Crystal, Symmetry, Functional, Average DOS within approximately ±0.4 eV of the Fermi level [states/eV per atom]
PtPdNi2Si4, "Pm, no. 6", DFT-PBEsol, 0.277